titanium (Ti) [P63/mmc, No. 194], migration of the sulfur interstitial, fastest diffusion direction, in the (001) plane, p(H2S) = p(H2) = 1 bar, assuming a dilute solution and no compound formation / PBEsol + harmonic transition-state theory on rescaled r2SCAN geometries and vibrations (remark: not checked against measurements; beyond the dilute limit, so only a formal value) / log₁₀ of the permeability Φ (atoms m⁻¹ s⁻¹) at 100 °C 31.3 / log₁₀ of the permeability Φ (atoms m⁻¹ s⁻¹) at 400 °C 26.3 / log₁₀ of the permeability Φ (atoms m⁻¹ s⁻¹) at 800 °C 24.1
CH3CH(CH3)OH adsorbed on O-precovered Mo(110) with 10.7 O atoms per nm², A = 1.12 nm² / r2SCAN+rVV10//rev-vdW-DF2 (remark: the same calculation in rev-vdW-DF2 missed its lab check on clean surfaces; the layer has a lower arrangement that the search missed) / surface binding energy of the adsorbate, Eb (negative if bound) -1.52 eV